Calculated properties

Within MACE-MPA-0 (machine-learned potential), a neutral vacant Mo site (Vac_Mo) in hexagonal MoWSe2Te2 (P-6m2) ((0001) biaxial strain ε = -0.75% (indexed on the ordered crystal's axes), 24 atoms per cell, elemental reference states) (remark: doubtful: it includes the strain energy of another functional's geometry) is found to have a formation enthalpy of 3.65 eV.
A thin film exposing the (100) face of NiTh (t ≈ 14 Å, outermost Th atoms replaced with Hf) was studied in LDA, where its electronic DOS in a window of about ±0.2 eV centered on the Fermi energy equals 1.026 states/eV per atom.
Within LDA, tetragonal PbCdMg2F8 (I4/mmm) is found to have a volume per atom of 12.1 A^3/atom.
Within PBE+D3(BJ), a freestanding sheet of monoclinic Hf3SSe5 (Cm) (3-layer stack) is found to have a VBM depth below vacuum of 5.50 eV.
trigonal MoTaN2 (P-3m1) was studied in PBE, where its bulk modulus B0 equals 336 GPa.
Within PBEsol, a neutral As vacancy (site 4 of 6) in Ga5BAs6 (P3m1) (48-atom cell, from the pure elements) is found to have a formation enthalpy of 1.55 eV.
Within LDA, a (100)-oriented theta-Al2O3 surface (film thickness 11.4 Å) is found to have a calculated Eg^dir of 4.633 eV. In experiments on bulk Al2O3 (α (sapphire), R-3c), the band gap is 8.8 eV.
A neutral vacant C site (Vac_C) (site 3 of 4) in monoclinic Si5C4Ge (Cm) (30-atom simulation cell, with respect to the elemental phases) was studied in PET-OMat-S (machine-learned potential), where its formation enthalpy equals 2.92 eV.
TaWMoRu (F-43m) was studied in PBE, where its electronic DOS in a window of about ±0.4 eV centered on the Fermi energy equals 0.759 states/eV per atom.
Within r2SCAN, a (010)-oriented orthorhombic NbTaAsP surface (Imm2) (film thickness 6.8 Å) is found to have a work function of 4.80 eV.
A neutral vacant O site (Vac_O) (next to 1 Ga and 3 Sc) in trigonal Ga3ScO6 (P-3m1) (30-atom supercell) was studied in PBE, where its calculated largest energy gap near the Fermi level equals 1.128 eV and its calculated energy separation between the highest filled and lowest empty states equals 1.128 eV.
alpha-cristobalite SiO2 (P43212) was studied in r2SCAN+D4 (remark: doubtful: it includes the strain energy of another functional's geometry), where its formation enthalpy equals -3.07 eV atom⁻¹. Experimentally, it has a formation enthalpy of -906.9 kJ/mol, or -3.1331 eV/atom (α-cristobalite, 298 K).
a (110)-oriented cubic NaKSe surface (F-43m) (film thickness 7.7 Å) was studied in r2SCAN, where its VBM depth below vacuum equals 4.05 eV.
InGaSe2 (Cm) was studied in LDA (remark: doubtful: it includes the strain energy of another functional's geometry), where its formation enthalpy equals -0.49 eV atom⁻¹.
Within PBEsol, a (010)-oriented monoclinic GeSiO4 surface (P21/c) (film thickness 8.7 Å) is found to have an electron affinity χ of 5.58 eV.
Within LDA (VWN), a freestanding sheet of rhombohedral Bi2MnSe2Te2 (R-3m) (1-layer) is found to have a maximum atom-resolved spin moment of 4.200 μ_B.